DFT results

wurtzite ZnO, phosphorus at the oxygen position, 1 × 10²⁰ cm⁻³ neutral defects, each with 1 unpaired spin by PBEsol (partly with r2SCAN force constants) + T-matrix and Boltzmann transport (remark: the same calculation in r2SCAN missed its lab check; leaves out scattering by the defect's spin or reorientation; the change in the bonds probably reaches beyond the atoms calculated; sensitive to a small gap between the defect's levels) -> average rate of phonon scattering by defects at 1.5 THz from bond-stiffness changes alone 16 ns⁻¹, average rate of phonon scattering by defects at 2 THz from bond-stiffness changes alone 62 ns⁻¹, average rate of phonon scattering by defects at 3 THz from bond-stiffness changes alone 57 ns⁻¹, average rate of phonon scattering by defects at 4 THz from bond-stiffness changes alone 48 ns⁻¹
cubic BAs (F-43m), tantalum at an interstitial site, N_defect = 1e20 cm^-3, charge state +1, free-carrier scattering omitted by PBEsol (partly with r2SCAN force constants) + T-matrix and Boltzmann transport (remark: the same calculation in r2SCAN missed its lab check on dopants that give free carriers; from a small supercell, whose images affect the defect strongly) -> average rate of phonon scattering by defects at 1.5 THz from bond-stiffness changes alone 4.8 ns⁻¹, average rate of phonon scattering by defects at 2 THz from bond-stiffness changes alone 23 ns⁻¹, average rate of phonon scattering by defects at 3 THz from bond-stiffness changes alone 120 ns⁻¹, average rate of phonon scattering by defects at 4 THz from bond-stiffness changes alone 180 ns⁻¹, average rate of phonon scattering by defects at 6 THz from bond-stiffness changes alone 140 ns⁻¹, average rate of phonon scattering by defects at 8 THz from bond-stiffness changes alone 96 ns⁻¹
zinc-blende InP (F-43m), Co on In's site, charge -1, 3 unpaired electrons, no free-carrier scattering, 1e20 defects/cm³ by HSE06 (partly with r2SCAN force constants) + T-matrix and Boltzmann transport (remark: the same calculation in r2SCAN missed its lab check on dopants that give free carriers; the defect's scattering is probably a little low; leaves out scattering by the defect's spin or reorientation) -> average rate of phonon scattering by defects at 0.5 THz from bond-stiffness changes alone 0.011 ns⁻¹, average rate of phonon scattering by defects at 1 THz from bond-stiffness changes alone 0.22 ns⁻¹, average rate of phonon scattering by defects at 1.5 THz from bond-stiffness changes alone 1.4 ns⁻¹, average rate of phonon scattering by defects at 2 THz from bond-stiffness changes alone 12 ns⁻¹, average rate of phonon scattering by defects at 3 THz from bond-stiffness changes alone 8.0 ns⁻¹
MgO (Fm-3m), vanadium at the magnesium position, neutral defect with 3 unpaired electrons, concentration 1 × 10²⁰ cm⁻³ by r2SCAN + T-matrix and Boltzmann transport (remark: this method missed its lab check; leaves out scattering by the defect's spin or reorientation) -> average rate of phonon scattering by defects at 2 THz from bond-stiffness changes alone 0.094 ns⁻¹, average rate of phonon scattering by defects at 3 THz from bond-stiffness changes alone 0.41 ns⁻¹, average rate of phonon scattering by defects at 4 THz from bond-stiffness changes alone 1.1 ns⁻¹, average rate of phonon scattering by defects at 6 THz from bond-stiffness changes alone 4.3 ns⁻¹, average rate of phonon scattering by defects at 8 THz from bond-stiffness changes alone 14 ns⁻¹, average rate of phonon scattering by defects at 12 THz from bond-stiffness changes alone 45 ns⁻¹
zinc blende AlAs (F-43m), germanium at the arsenic position, N_defect = 1e20 cm^-3, charge state -1, free-carrier scattering omitted by HSE06 (partly with r2SCAN force constants) + T-matrix and Boltzmann transport (remark: the same calculation in r2SCAN missed its lab check on dopants that give free carriers; the defect's scattering is probably a little low; the change in the bonds probably reaches beyond the atoms calculated) -> average rate of phonon scattering by defects at 0.5 THz from bond-stiffness changes alone 0.0014 ns⁻¹, average rate of phonon scattering by defects at 1 THz from bond-stiffness changes alone 0.025 ns⁻¹, average rate of phonon scattering by defects at 1.5 THz from bond-stiffness changes alone 0.15 ns⁻¹, average rate of phonon scattering by defects at 2 THz from bond-stiffness changes alone 0.79 ns⁻¹, average rate of phonon scattering by defects at 3 THz from bond-stiffness changes alone 20 ns⁻¹, average rate of phonon scattering by defects at 4 THz from bond-stiffness changes alone 14 ns⁻¹
3C-SiC, cobalt at the carbon position, 1×10²⁰ cm⁻³ defects in the +1 charge state, Co displaced on relaxation into an interstitial–vacancy-like pair, without phonon–carrier scattering by r2SCAN + T-matrix and Boltzmann transport (remark: this method missed its lab check on dopants that give free carriers; the defect's scattering is probably a little low) -> average rate of phonon scattering by defects at 2 THz from bond-stiffness changes alone 1.1 ns⁻¹, average rate of phonon scattering by defects at 3 THz from bond-stiffness changes alone 14 ns⁻¹, average rate of phonon scattering by defects at 4 THz from bond-stiffness changes alone 260 ns⁻¹, average rate of phonon scattering by defects at 6 THz from bond-stiffness changes alone 42 ns⁻¹, average rate of phonon scattering by defects at 8 THz from bond-stiffness changes alone 140 ns⁻¹, average rate of phonon scattering by defects at 12 THz from bond-stiffness changes alone 130 ns⁻¹
ZnInGaO4 (R3m), phosphorus at the oxygen position, ordered cell, site: O (nearest neighbors 3 Ga, 1 Zn), charge state: +1, P off-site after relaxation, defect conc.: 1e20 cm^-3, carrier scattering excluded by r2SCAN + T-matrix and Boltzmann transport (remark: this method missed its lab check on dopants that give free carriers; the defect's scattering is probably a little low; the real, disordered material conducts heat much less well) -> average rate of phonon scattering by defects at 0.5 THz from bond-stiffness changes alone 0.039 ns⁻¹, average rate of phonon scattering by defects at 1 THz from bond-stiffness changes alone 0.78 ns⁻¹, average rate of phonon scattering by defects at 1.5 THz from bond-stiffness changes alone 5.6 ns⁻¹, average rate of phonon scattering by defects at 2 THz from bond-stiffness changes alone 40 ns⁻¹, average rate of phonon scattering by defects at 3 THz from bond-stiffness changes alone 71 ns⁻¹, average rate of phonon scattering by defects at 4 THz from bond-stiffness changes alone 110 ns⁻¹
w-AlN, gadolinium at the aluminum position, neutral defects at 1e20 cm⁻³ by HSE06 (partly with r2SCAN force constants) + T-matrix and Boltzmann transport (remark: the same calculation in r2SCAN missed its lab check) -> average rate of phonon scattering by defects at 2 THz from bond-stiffness changes alone 0.90 ns⁻¹, average rate of phonon scattering by defects at 3 THz from bond-stiffness changes alone 6.0 ns⁻¹, average rate of phonon scattering by defects at 4 THz from bond-stiffness changes alone 32 ns⁻¹, average rate of phonon scattering by defects at 6 THz from bond-stiffness changes alone 210 ns⁻¹, average rate of phonon scattering by defects at 8 THz from bond-stiffness changes alone 90 ns⁻¹, average rate of phonon scattering by defects at 12 THz from bond-stiffness changes alone 29 ns⁻¹